Within GGA-PBE, ReVSi4 (100) (space group C2/m) (15.4 Å thin film) is found to have a density of states within about 0.2 eV of the Fermi level of 0.448 states/eV per atom.